Computed values

Formula & Case & Theory & Remark & Result \\
\hline
the gas-phase reaction Al(CH2CHCH2)(N(CH3)2)2 → Al(CH2CHCH)(N(CH3)2) + HN(CH3)2 & - & r²SCAN-D4//PBE0-D3(BJ) & not checked against measurements & ΔHr(T = 298 K) 168.3 kJ/mol \\
Na single atom on a free-standing 1H-WSe2 monolayer with a single O-for-Se substitution in the top Se layer & where it lands from above & r²SCAN+rVV10 & - & QTAIM charge of Na 0.92 e; shortest Na-O distance 2.19 Å; shortest Na-Se distance 3.06 Å; shortest Na-W distance 3.37 Å \\